Simulation summary

hybrid DFT (HSE06) run on NaClF6 in C2/m finished: calculated energy gap = 4.60 eV
DFT (r2SCAN) run on Na2TlNpS4 in P2/m finished: electron mass parallel to the b-axis = 1.4 m₀, me* (13° from a*) = 11 m₀
DFT (r2SCAN) run on Sc6GaP2S3 in C2/m finished: mean atoms-in-molecules (AIM) basin volume for Sc = 10.9 Å³, mean atoms-in-molecules (AIM) basin volume for Ga = 28.0 Å³, mean atoms-in-molecules (AIM) basin volume for P = 26.9 Å³, mean atoms-in-molecules (AIM) basin volume for S = 25.6 Å³
hybrid DFT (HSE06) run on LiHfRhSn in F-43m finished: calculated energy gap = 1.74 eV
DFT (r2SCAN) run on Mg2Zr2GaAl in P-6m2 finished: unscreened Drude plasma frequency ħω_p = 2.35 eV, smallest eigenvalue of the unscreened plasma frequency tensor = 2.15 eV, lowest bulk plasmon energy = 15.07 eV, αs (opaque sample) = 47 %, T_lum (film thickness 10 nm) = 24 %, hyperbolic window width = 0.00 eV
DFT (r2SCAN) run on BaCuZnSn2 in I-4m2 finished: absolute value of eQV_zz/h at the copper nucleus = 9.51 MHz, highest Cu NQR frequency = 4.76 MHz, main component Vzz of the EFG tensor at Zn = -2.22 ×10²¹ V/m², asymmetry parameter η of the Zn EFG tensor = 0.00, absolute value of eQV_zz/h at the zinc nucleus = 6.55 MHz, highest Zn NQR frequency = 1.96 MHz
DFT (r2SCAN) run on NiRhZnGa in Pmmm finished: volume per atom = 12.7 A^3/atom
r²SCAN shifted to the HSE06 gap run on MnAlSi in I4mm finished: calculated absorption onset energy minus bandgap = 0.35 eV, photon energy at which the direct absorption coefficient reaches 10 μm⁻¹ = 2.94 eV, α_dir(589 nm) = 0.00 per μm, photovoltaic efficiency limit of a 0.5 μm film from direct optical transitions = 11.9 %